Calculated properties

We ran r2SCAN+rVV10 on In2PtGeS5 (space group P-1) and found that its E_form is -0.65 eV per atom.
We ran r2SCAN+U on MnLa2BaO6 (space group Cmcm) and found that its E_form is -3.11 eV per atom.
We ran r2SCAN+rVV10 on AgNbS2 (space group P63/mmc) (no spin) and found that its E_form is -0.95 eV per atom.
When Cu2Ge2MoTe5 (space group P-1) is calculated with r2SCAN+rVV10, the E_form is -0.08 eV per atom.